Computed values

Formula	Space group	Case	Functional	Remark	Result
monoclinic In2N4ScY	Cm, #8	-	MACE-MPA-0 (machine-learned potential)	-	formation energy per atom -0.77 eV atom⁻¹
trigonal C4HfSi2Ti	P3m1, #156	1 + 1 superlattice	MS2	doubtful: it includes the strain energy of another functional's geometry	formation energy per atom -0.03 eV atom⁻¹
Co2Ni2SiGe3	P1	2 + 2 superlattice	DFT (PBE)	-	cell volume per atom 13.1 A^3/atom
tetragonal O6Sr2TiZr	P4/mmm, #123	1 + 1 superlattice	DFT (PBE)	-	cell volume per atom 13.5 A^3/atom
GaInSSe	-	2D form, two layers, parallel, Se over S	DFT (LDA)	doubtful	E_vac − E_CBM 4.92 eV
BiSbSe2Te	-	sheet, two layers, parallel, Se over Se	r2SCAN+rVV10	-	computed band gap 1.01 eV
CoNiPtCu3	P3m1	2 + 2 superlattice	WC	-	computed band gap 0.00 eV
trigonal ordered AlAs0.5P0.5	P3m1, #156	1 + 1 superlattice	DFT (PBEsol)	-	effective mass of electrons 0.32 m_0
TaSiC2	P63mc	-	DFT (PBE)	-	DOS within ~0.4 eV of EF 0.335 states/eV per atom
GaSe	-	sheet, two layers, turned 180°, Se over Se	r2SCAN+D3(BJ)	-	computed minimum direct band gap 2.217 eV
ZrNbHfCN2	P4/mmm	1 + 1 superlattice	DFT (PBE)	-	cell volume per atom 11.8 A^3/atom
orthorhombic B3Fe2Ni	Cmcm, #63	-	DFT (r2SCAN)	doubtful: the average over energy may be far from the value at the Fermi level itself, and can even change the other way	DOS within ~0.4 eV of EF 0.463 states/eV per atom; spin polarization near the Fermi level -22.41 %